First-principles data

At the optB86b-vdW level, WAgPtNi [I-4m2] (on the lattice of WRhPtNi) shows an electronic density of states near the Fermi level (within about 0.2 eV) of 0.870 states/eV per atom, an average vF of 2.537 10⁵ m/s and a max. atomic spin moment ms of 0.000 μ_B. At the r2SCAN level, RuCu2 [Immm] shows an electronic density of states near the Fermi level (within about 0.2 eV) of 0.989 states/eV per atom, an average vF of 3.845 10⁵ m/s, an orientationally averaged unscreened plasma frequency of 6.470 eV and a direction-averaged ρλ of 5.783 10⁻¹⁶ Ω m². According to mBEEF, Ca2RuIrGaSi [Pmm2] (+4.5% shear strain between [010] and [100]) has an electronic density of states near the Fermi level (within about 0.2 eV) of 0.269 states/eV per atom and a shearing stress of 3.236 GPa. According to PBEsol+SOC, ZrIrCuAl [F-43m] has an electronic density of states near the Fermi level (within about 0.2 eV) of 0.708 states/eV per atom. According to r2SCAN+SOC, IrSnTe4 [C2/m] (uniaxial strain ∥ [001]: +4.5%) has an electronic density of states near the Fermi level (within about 0.2 eV) of 0.385 states/eV per atom. According to PBEsol, ZrAl2 [P6/mmm] (uniaxial strain ∥ [1-100]: -4.5%) has an electronic density of states near the Fermi level (within about 0.2 eV) of 0.373 states/eV per atom, an average vF of 6.418 10⁵ m/s and a uniaxial tensile stress (negative in compression) of -9.861 GPa. According to r2SCAN, rutile TaO2 has an electronic density of states near the Fermi level (within about 0.2 eV) of 0.375 states/eV per atom. According to r2SCAN+SOC, YPdAg4 [F-43m] (at the lattice parameters of CaPdAg4) has an electronic density of states near the Fermi level (within about 0.2 eV) of 0.637 states/eV per atom. At the r2SCAN level, TaWCN [P-6m2] shows an electronic density of states near the Fermi level (within about 0.2 eV) of 0.151 states/eV per atom. According to LDA+SOC, Zr3In2Zn [P4/mmm] has an electronic density of states near the Fermi level (within about 0.2 eV) of 0.741 states/eV per atom. At the PBEsol level, CuGeP2 [I-42d] (+2% biaxial strain in the (001) plane) shows an electronic density of states near the Fermi level (within about 0.2 eV) of 0.491 states/eV per atom, an elastic strain energy of 4.249 meV per atom and a mean in-plane stress σ∥ (positive = tensile) of 1.931 GPa. At the AM05 level, Ti4ZrRh [P4/mmm] shows an electronic density of states near the Fermi level (within about 0.2 eV) of 1.013 states/eV per atom. At the HISS+SOC level, Zr2P2O [C2/m] (-1% equibiaxial strain in (100)) shows an electronic density of states near the Fermi level (within about 0.2 eV) of 0.065 states/eV per atom, an elastic strain energy of 2.884 meV per atom and a mean in-plane stress σ∥ (positive = tensile) of -2.454 GPa. At the LDA (VWN) level, RuRhAl2 [Fm-3m] shows an electronic density of states near the Fermi level (within about 0.2 eV) of 0.302 states/eV per atom and an average vF of 7.811 10⁵ m/s. At the r2SCAN+SOC level, Ir3Au [R-3m] (+2% equibiaxial strain in (0001)) shows an electronic density of states near the Fermi level (within about 0.2 eV) of 0.916 states/eV per atom and an average vF of 4.765 10⁵ m/s. According to r2SCAN, ScLa2Y [P4/mmm] has an electronic density of states near the Fermi level (within about 0.2 eV) of 1.200 states/eV per atom and an average vF of 3.436 10⁵ m/s.